Cr1 Ga1 O6 Te1 in P42nm; derived from the RPA on the spins' coupling (on r²SCAN+U's orbitals) (remark: too small to rank the orders); unsigned energy separation between parallel spin alignment and the most energetically favourable other spin arrangement (RPA): 1.2 meV per magnetic atom